First-principles data

N segregated to the coincidence interface between Cu(111) and Mo(110), 10:8 surface-cell matching with a 5.3° twist, molybdenum strained in plane by 0.3% and -1.7%, one interstitial solute per 1.11 nm² at its most stable site | r2SCAN (remark: not checked against measurements; an idealized interface, with no sites tried inside the Mo) | segregation energy from an interstitial site in bulk Cu (negative if bound) -2.25 eV
B segregant at the N-terminated Cu(111)/WC-type TaN(0001) coincidence interface, most compressed Cu site, solute density 1/0.66 nm⁻², coincidence cell 4:3, twist 30°, ε(TaN) = -0.6%, -0.6% | r2SCAN (remark: not checked against measurements; an idealized interface, with no sites tried inside the TaN) | segregation energy from an interstitial site in bulk Cu (negative if bound) -1.49 eV
solute N atom at the (111) pure twist boundary (Σ7 CSL) in fcc Cu, A = 1.16 nm² per solute | RPBE (remark: the same calculation in r2SCAN missed its lab check) | segregation energy from an interstitial site in bulk Cu (negative if bound) (most stable site) -0.54 eV